Computed values

NiCuAl [I4mm] | DFT-PBEsol | elastic constant C44: 117.8 GPa
Zn3In2Te6 [No. 156], Cd_In (4-fold site), 1 out of 6 | DFT (r2SCAN) (remark: doubtful: the moment doesn't fit the electron count, so bands are partly filled on this k-mesh) | net spin moment of the cell: 0.556 μB | largest spin moment on one atom: 0.055 μB
LaAgPbSb [P4/nmm] | DFT-PBE | density of states within about 0.4 eV of the Fermi level: 0.577 states/eV per atom
CdZnS2 [P3m1] | PBE+U | theoretical widest gap near the Fermi level: 1.460 eV | theoretical gap between filled and empty levels: 1.460 eV
CoCuAl [No. 216], (1 1 0) facet, thickness t = 9.7 Å | DFT-PBE | magnetic moment: 0.1 μB/atom
KAlGeO4 [No. 173] | DFT-PBE | hole mass (harmonic mean over directions): 2.377 m_e | highest zone-centre vibration of the computed cell: 971.4 cm⁻¹
Sr2TiTaO6 [No. 123] | DFT-PBEsol | density of states within about 0.4 eV of the Fermi level: 0.202 states/eV per atom
Mo3InSe3 [No. 176], (0001) facet, thickness t = 11.2 Å | DFT-PBEsol | surface energy: 1.0 J/m2